With DFT (LDA), we obtain for polar orthorhombic (Pca21) Hf0.5Zr0.5O2 with Ce on 6.25% of the cation sites ((001) film at -1% biaxial strain, one quasi-random Hf15Zr15Ce2O64 cell, uniform polarization reversal with oxygen crossing the cation planes, through Pbcm) (remark: the same calculation in r2SCAN+rVV10 missed its lab check; real films switch at far lower fields) an Ec (intrinsic, max. path slope, forward) of 19.8 MV/cm and an intrinsic switching field from the maximum slope of the energy path, backward of 18.4 MV/cm.

With rev-vdW-DF2, we obtain for adsorbed layer of N atoms on Al-terminated theta-CuAl2(001) (cell cross-section 1.46 nm^2) (remark: not checked against measurements) an average formation energy per adsorbate with respect to N2 gas, 0.7 adsorbates/nm² of -1.50 eV.

With CCSD(T)//PBE0-D3(BJ), we obtain for the gas-phase reaction AlMe2Et → AlHMe2 + C2H4 (remark: not checked against measurements) a reaction enthalpy ΔHr at T = 298 K of 115.0 kJ/mol.

With DFT-PBEsol, we obtain for polar orthorhombic (Pca21) ZrO2 with Dy on 12.5% of the cation sites and compensating vacancies on 3.12% of the O sites (stress-free, one quasi-random Zr28Dy4O62 cell, single domain, axis 1 the long one and 3 along the polarization as counted from fluorite) (remark: not checked against measurements; a more distorted form of the stress-free polar phase is lower) a 33 component of the piezoelectric strain tensor d of -2.1 pm/V, a 31 component of the piezoelectric strain tensor d of 1.1 pm/V, a 32 component of the piezoelectric strain tensor d of -2.9 pm/V, a 15 component of the piezoelectric strain tensor d of 0.3 pm/V, a 24 component of the piezoelectric strain tensor d of 12.5 pm/V and an effective thin-film piezoelectric constant d33,f, clamped in plane, along c of -2.82 pm/V.

Calculations on water attack on the SiN_x model cluster SiF3-N(SiH3)2 in the aqueous phase with rupture of the Si–N bond (3 additional explicit water molecules, pure water, associative mechanism) with ωB97M-V/SMD//B3LYP-D4 (remark: this method missed its lab check; the change with temperature is unreliable; ωB97M-V's Si-N barriers are far below those from measured etch rates) yield an activation free energy at 80 °C (largest rise from the reactants or any earlier minimum) of 41.7 kJ/mol, a log10 of the pseudo-first-order Eyring rate constant per bond in s⁻¹ at 80 °C in pure water of 6.7, an activation free energy at 160 °C (largest rise from the reactants or any earlier minimum) of 57.0 kJ/mol and a log10 of the pseudo-first-order Eyring rate constant per bond in s⁻¹ at 160 °C in pure water of 6.1.

With HSE06-D3(BJ)//r2SCAN+rVV10, we obtain for the ligand transfer F* + Al(CH3)3 → CH3* + AlF(CH3)2, which hands CH3 to a top Hf atom (originally bonded to 5 F and 1 O) on F-covered amorphous HfO2 (6.7 F atoms/nm²) (1.19 nm^2 surface supercell) (remark: not checked against measurements; one patch of a glass that a learned potential made; the surface is metastable, as it has a lower form) an adsorption energy of the reactant in the initial state, negative when bound of -1.19 eV, an energy of reaction between the separated reactants and the separated products of 0.16 eV, a final-state energy before desorption, relative to the separated reactants of -1.52 eV and an E_des(product) of 1.68 eV.

Calculations on bis(ethylcyclopentadienyl)ruthenium adsorbed on a full inhibitor layer of CF3COOH (bound by CF3COOH → C2O2F3* + ½ H2; 6.1 per nm²) on clean Cu(111) (supercell area 1.48 nm², p_gas = 10 Pa) with transition-state theory on r2SCAN+rVV10 (remark: not checked against measurements; the adsorbed precursor is ionized, so this holds only at about one per cell; with estimated vibrations) yield a log10 of the equilibrium fractional coverage of the molecular (non-dissociated) precursor state at 250 °C, ignoring its reactions of -6.3.

With DFT-r2SCAN, we obtain for N trapped at a vacancy of Ti in AlTi in P4/mmm (remark: not checked against measurements; run without spin, though r2SCAN would give the crystal moments; a site further from the vacancy may bind it more) a log₁₀(N_vac/N_host) for a trapped N fraction of 0.5 at T = 100 °C of -1.5, a log₁₀(N_vac/N_host) for a trapped N fraction of 0.5 at T = 400 °C of -1.3 and a log₁₀(N_vac/N_host) for a trapped N fraction of 0.5 at T = 800 °C of -1.2.

Calculations on the neutral complex [TiO(SO4)(H2O)4] in water (distorted octahedral, singlet, ligand bound by 1 sulfuryl O; ligand, in any protonation state: sulfate) with B3LYP-D4/C-PCM with no outer waters yield a harmonic frequency of the highest-energy normal mode of 3817 cm⁻¹.

With DFT-r2SCAN, we obtain for Sn on Ga's site in α-Ga2O3 in R-3c a nearest-neighbour Sn–O distance, charge state +1 of 2.01 Å and an off-center displacement of Sn (charge state +1) of 0.02 Å.

With r2SCAN+rVV10, we obtain for the 180° domain wall on (21-30) in wurtzite AgI (an IDB* with a kink every 2½ cells, whose step moves those kinks, at +3% biaxial strain across the polar axis) (remark: not checked against measurements) a γDW of 15.3 mJ/m², a domain-wall migration barrier per unit area of 16.9 mJ/m², a depinning field for rigid motion of the whole domain wall at 0 K of 12 MV/cm and a polarisation difference between the two domains separated by the wall of 37.3 μC cm⁻².

With r2SCAN+rVV10//rev-vdW-DF2, we obtain for the reaction MoCp2* + O* → Mo(Cp)* + cyclo[CH(O)CHCHCHCH]* on Mo(321) (remark: the same calculation in rev-vdW-DF2 missed its lab check; the barrier may be far too high, as the path may not begin at the reactant's lowest pose; only an estimate, as no saddle converged) an E_act vs. separately adsorbed reactants of 3.11 eV.

Calculations on (CH3)3SiCl adsorbed on bare Co(0001) (undissociated, 1.19 molecules/nm²) with r2SCAN+rVV10 (remark: at best metastable, as a reacted form is lower in r2SCAN+rVV10) yield an adsorption-induced deformation energy of the surface of 0.05 eV, a deformation energy of the adsorbate of 0.04 eV, an E_int between the deformed adsorbate and surface of -0.73 eV and a nonlocal vdW term of the adsorption energy of -0.43 eV.

Calculations on gaseous YBr3 with PBE0-D3(BJ) yield a R(Y-Br), central atom-ligand of 2.580 Å, an intrinsic atomic orbital partial charge on the central yttrium of 1.20 e and a QTAIM atomic charge q(Y) at the central atom of 2.08 e.

Calculations on the point defect Cu_Ga in cubic GaP (minimum-energy configuration at every charge state) with DFT-HSE06 (remark: not checked against measurements) yield a ΔEf (q = 0) at a hydrostatic volume change ΔV/V0 = -1.5% of -39 meV, a ΔEf (q = 0) at a hydrostatic volume change ΔV/V0 = +1.5% of 35 meV, a ΔEf at -2% biaxial strain in the (001) plane, lowest-energy defect orientation, q = 0 of -215 meV, a ΔEf at +2% biaxial strain in the (001) plane, lowest-energy defect orientation, q = 0 of -22 meV, a change in defect formation energy at -1% strain under uniaxial stress along [110] for charge state 0, most favorable orientation of -35 meV and a change in defect formation energy at +1% strain under uniaxial stress along [110] for charge state 0, most favorable orientation of -36 meV.

Calculations on the Σ59 (7-13)[11-2] symmetric tilt grain boundary in rock-salt TiN with DFT-PBEsol (remark: not checked against measurements) yield a work of separation of 2.43 J m⁻².

Calculations on isolated V atom on free-standing monolayer 1H-MoS2 containing a tilt grain boundary of misorientation angle 21.8° made of 5- and 7-membered rings with Mo-Mo homoelemental bonds with RPBE on r2SCAN+rVV10 geometries (remark: not checked against measurements; leaving the opening costs more) yield a penetration barrier through the sheet from the landing site of 0.57 eV.

With r2SCAN+rVV10//rev-vdW-DF2, we obtain for the reaction MoOCl4* + H* → MoOCl3* + HCl* on Si-terminated tetragonal MoSi2(112) (remark: this method puts whole depositions too far uphill; the surface itself rearranges) a reaction energy at infinite separation of the adsorbed species of 0.45 eV.

Calculations on the gas-phase dissociative electron attachment e⁻ + WCl2Br → WClBr + Cl⁻ with PBE0-D3(BJ)//ωB97X-D3(BJ) (remark: not checked against measurements; a ground state's spin is unsure) yield a thermochemical threshold at 0 K of 0.91 eV.

Calculations on the gas-phase reaction Zr(MeCp)(OtBu)3 → Zr(MeCp)(OH)(OtBu)2 + Me2C=CH2 with transition-state theory on r2SCAN-D4//PBE0-D3(BJ) (remark: not checked against measurements) yield a common logarithm of the unimolecular rate coefficient in the high-pressure limit (s⁻¹), 200 °C of -11.8, a common logarithm of the unimolecular rate coefficient in the high-pressure limit (s⁻¹), 300 °C of -7.4 and a common logarithm of the unimolecular rate coefficient in the high-pressure limit (s⁻¹), 400 °C of -4.4.

Calculations on electron-impact dissociative attachment of TaCl3(NH2) gas forming TaCl2(NH2) and Cl⁻ with ωB97M-V//ωB97X-D3(BJ) (remark: not checked against measurements; a ground state's spin is unsure; spin-contaminated) yield a thermochemical threshold at 0 K of 0.82 eV.

Calculations on gaseous HfPh(OMe)3⁻ (doublet, anion of: trimethoxo(phenyl)hafnium) with ωB97X-D3(BJ) (remark: the ion is at best metastable) yield a zero-point energy of 5.794 eV.

With HSE06 ΔSCF on r2SCAN geometries, we obtain for the point defect Ti_Si in sinoite (Si2N2O) (charge 0, atom: Si with 1 O at 1.62 Å and 3 N at 1.72 Å, 3.2 Å from the defect) (remark: such values missed their lab check; the frozen core may make Si's shifts 10 to 20% too large) a ΔEB(Si 2p) relative to the perfect crystal of -0.29 eV.

With DFT-r2SCAN, we obtain for Ni substituting for Al at the coincidence interface of NiAl(110) with bcc Ta(110) (substituting on the most open Al site, one antisite atom per 0.70 nm², matched at 2:3 surface cells, rotated by 0°, Ta strained by 0.1% and 0.1%) (remark: not checked against measurements; an idealized interface, with no sites tried inside the Ta) an E_seg vs. substitutional solute in bulk NiAl (E_seg < 0: segregation favored) of -0.33 eV.